Within PBE+U, rhombohedral VAlO₃ [R3c, no. 161] (magnetic ordering: ferromagnetic) is found to have a V/N of 9.7 Å3/atom.